DFT results

HSE gives Mo on Zn's site in wurtzite ZnO (P63mc) (charge +2, spin 1, about C3v symmetry, nucleus: Zn with 4 O at 1.96 to 2.03 Å, 3.45 Å from the atom with the most spin, mean of 3 alike) (remark: the isotropic part lacks core polarization) a principal ⁶⁷Zn hyperfine value (smallest in size) of 4.14 MHz, a principal ⁶⁷Zn hyperfine value (middle in size) of 4.16 MHz and a principal ⁶⁷Zn hyperfine value (largest in size) of 4.92 MHz. HSE predicts that a defect pair of zinc substituting for gallium and beryllium substituting for gallium in gallium nitride GaN (charge -1, spin 1/2, about C1 symmetry, nucleus: Zn with 4 N at 1.97 to 2.30 Å, part of the defect, 2.3 Å from the atom with the most spin) (remark: the isotropic part lacks core polarization) has a principal ⁶⁷Zn hyperfine value (smallest in size) of -30.9 MHz, a principal ⁶⁷Zn hyperfine value (middle in size) of -51.2 MHz and a principal ⁶⁷Zn hyperfine value (largest in size) of -51.7 MHz. HSE predicts that a defect pair of a zinc vacancy and tungsten substituting for indium in indium gallium zinc oxide InGaZnO4 (P2/m, no. 10) (Ga and Zn ordered in rows, charge 0, spin 1/2, on the In site with 6 O at a mean 2.19 Å, about C1 symmetry, nucleus: Zn with 5 O at 1.96 to 2.18 Å, 3.19 Å from the atom with the most spin) (remark: sensitive to the k-mesh; rough, as it's sensitive to the k-mesh; the isotropic part lacks core polarization) has a principal ⁶⁷Zn hyperfine value (smallest in size) of 22.4 MHz, a principal ⁶⁷Zn hyperfine value (middle in size) of 22.5 MHz and a principal ⁶⁷Zn hyperfine value (largest in size) of 23.4 MHz. HSE predicts that Zn on In's site next to Zn on In's site in bixbyite In2O3 (Ia-3) (charge -1, spin 1/2, on the In site with 6 O at a mean 2.18 Å and the In site with 6 O at a mean 2.19 Å, about C1 symmetry, nucleus: Zn with 5 O at 2.05 to 2.16 Å, part of the defect, 2.58 Å from the atom with the most spin) (remark: this charge is never the stable one; the isotropic part lacks core polarization) has a principal ⁶⁷Zn hyperfine value (smallest in size) of -11.9 MHz, a principal ⁶⁷Zn hyperfine value (middle in size) of -15.4 MHz and a principal ⁶⁷Zn hyperfine value (largest in size) of -15.9 MHz. HSE gives a defect pair of zinc substituting for aluminum and nitrogen substituting for oxygen in α-Al2O3 (R-3c, no. 167) (charge +1, spin 1/2, about C1 symmetry, nucleus: Zn with 4 O at 1.84 to 2.01 Å and 1 N at 2.22 Å, part of the defect, 2.22 Å from the atom with the most spin) (remark: this charge is never the stable one; the isotropic part lacks core polarization) a principal ⁶⁷Zn hyperfine value (smallest in size) of -11.9 MHz, a principal ⁶⁷Zn hyperfine value (middle in size) of -14.9 MHz and a principal ⁶⁷Zn hyperfine value (largest in size) of -22.4 MHz.